compound; space group; case; functional; remark; result
MgY4Rh5; P4/mmm; neutral Y monovacancy (14-fold site), 40-atom host supercell; optB88-vdW; -; average DOS within approximately ±0.4 eV of the Fermi level 0.480 states/eV per atom
Sr2Pd3ZnSi4; C222; -; DFT-HSE06; -; average DOS within approximately ±0.4 eV of the Fermi level 0.331 states/eV per atom
Mg2PdNi; P4/mmm; Co at the Ni position, 12.5% Co-doped; DFT-HSE06; -; average DOS within approximately ±0.4 eV of the Fermi level 0.309 states/eV per atom
La4BiAs2Se; P2/m; -; DFT-PBEsol; -; average DOS within approximately ±0.4 eV of the Fermi level 0.324 states/eV per atom
InGaS2; I4/mcm; neutral S vacancy, 32-atom cell; DFT-r2SCAN; -; average DOS within approximately ±0.4 eV of the Fermi level 0.088 states/eV per atom
Zr3TaC2N2; R-3m; -; DFT (LDA); -; average DOS within approximately ±0.4 eV of the Fermi level 0.302 states/eV per atom
ScTiRh; P4/nmm; Ir at the Rh position, 1 of 8 replaced; HISS; -; average DOS within approximately ±0.4 eV of the Fermi level 0.428 states/eV per atom
A15 niobium-germanium; Pm-3n; Re at the Nb position, 1 of 24 replaced; HISS; doubtful: the cells may differ in a second way, such as a distortion that only some of them made, so their differences needn't come from the stated change; average DOS within approximately ±0.4 eV of the Fermi level 0.684 states/eV per atom
B2 NiMn; Pm-3m; Co at the Mn position, 1 of 16 replaced; r2SCAN+rVV10; -; "average DOS within approximately ±0.4 eV of the Fermi level 0.533 states/eV per atom; spin polarisation of the electronic states near the Fermi level -41.47 %; total magnetic moment per cell 73.66 μB; max. atomic spin moment ms 3.819 μB"
WPtAl; I-4m2; Cd at the Al position (next to 6 Pt and 6 W), 1 of 8 replaced; DFT-PBEsol; -; average DOS within approximately ±0.4 eV of the Fermi level 0.507 states/eV per atom
Sc10Ge3As3; P-62m; neutral Ge on the As site, 32-atom host supercell; MS2; -; average DOS within approximately ±0.4 eV of the Fermi level 0.670 states/eV per atom
YAg2Al2; Cmme; Zn at the Al position (5-fold site), 1 of 12 replaced; DFT-PBEsol; -; average DOS within approximately ±0.4 eV of the Fermi level 0.518 states/eV per atom
SrCa2In2Ge; Cmcm; neutral Ge monovacancy, 36-atom host supercell; DFT-r2SCAN; -; average DOS within approximately ±0.4 eV of the Fermi level 0.441 states/eV per atom
CaNi5; P6/mmm; neutral H at an interstitial site, 36-atom host supercell; DFT-r2SCAN; -; "average DOS within approximately ±0.4 eV of the Fermi level 0.982 states/eV per atom; spin polarisation of the electronic states near the Fermi level -62.52 %; total magnetic moment per cell 14.58 μB; max. atomic spin moment ms 0.611 μB"
Pt3TeS3Se2; P3m1; O at the S position (site 1 of 3), 1 of 12 replaced; GFN1-xTB (tight binding); -; average DOS within approximately ±0.4 eV of the Fermi level 0.223 states/eV per atom
TiAl7; C2/m; neutral Al monovacancy (site 2 of 4), 32-atom host supercell; DFT-r2SCAN; -; average DOS within approximately ±0.4 eV of the Fermi level 0.476 states/eV per atom
La2Ir4AsP3; P-4m2; Si at the As position, 1 of 4 replaced; DFT-r2SCAN; -; average DOS within approximately ±0.4 eV of the Fermi level 0.428 states/eV per atom
LaCu2Zn2; I4/mmm; -; MS1; -; average DOS within approximately ±0.4 eV of the Fermi level 0.618 states/eV per atom
Ta3Mo3CN3; P4mm; W at the Mo position (next to 2 N), 1 of 12 replaced; r2SCAN+SOC; -; average DOS within approximately ±0.4 eV of the Fermi level 0.377 states/eV per atom
InSb-IV; Cmcm; Li substituting for In (site 1 of 2), 1 in 12; DFT-r2SCAN; -; average DOS within approximately ±0.4 eV of the Fermi level 0.329 states/eV per atom
HfTa2TiSi2; Pmc2_1; -; AM05; -; "average DOS within approximately ±0.4 eV of the Fermi level 0.561 states/eV per atom; mixing enthalpy with respect to P4/mbm TaTiSi and P4/mbm HfTaSi 2.277 meV atom⁻¹"
PtNi3Al4; I4/mmm; neutral Al monovacancy, 32-atom host supercell; DFT-HSE06; -; average DOS within approximately ±0.4 eV of the Fermi level 0.333 states/eV per atom
Nb4Ru5Ir; P-1; neutral Ir on the Nb site (12-fold site), 30-atom host supercell; DFT-PBEsol; -; average DOS within approximately ±0.4 eV of the Fermi level 0.727 states/eV per atom
La2Ir4GeSi3; P-4m2; -; BEEF-vdW; -; average DOS within approximately ±0.4 eV of the Fermi level 0.529 states/eV per atom
Ag3Cu2NiSn2; P-4m2; Au at the Ni position, 1 of 4 replaced; DFT-r2SCAN; -; average DOS within approximately ±0.4 eV of the Fermi level 0.323 states/eV per atom
Hf5NbN6; P-6m2; C at the N position (site 3 of 3), 1 of 24 replaced; DFT-PBEsol; -; average DOS within approximately ±0.4 eV of the Fermi level 0.259 states/eV per atom
SnGe5; Pmm2; P at the Ge position (site 4 of 7), 1 of 20 replaced; DFT (LDA); -; average DOS within approximately ±0.4 eV of the Fermi level 0.171 states/eV per atom
Ir5RhAl6; Cmmm; neutral N interstitial, 36-atom cell; DFT-HSE06; -; average DOS within approximately ±0.4 eV of the Fermi level 0.151 states/eV per atom
Li10ZnAgCu2; C2; -; DFT-r2SCAN; -; "average DOS within approximately ±0.4 eV of the Fermi level 0.336 states/eV per atom; mixing enthalpy with respect to Imm2 Li5AgCu and Imm2 Li5ZnCu -4.715 meV atom⁻¹"
Pd7ZnAs2Te2; I4/mmm; neutral Pd monovacancy (10-fold site), 24-atom host supercell; DFT-PBEsol; -; average DOS within approximately ±0.4 eV of the Fermi level 0.426 states/eV per atom
Lu3In5; Cmmm; -; OFR2; -; average DOS within approximately ±0.4 eV of the Fermi level 0.507 states/eV per atom
K2NaCdF6; I4/m; neutral F monovacancy (4-fold site), 30-atom host supercell; DFT-HSE06; doubtful: the average over energy may be far from the value at the Fermi level itself, and can even change the other way; average DOS within approximately ±0.4 eV of the Fermi level 0.423 states/eV per atom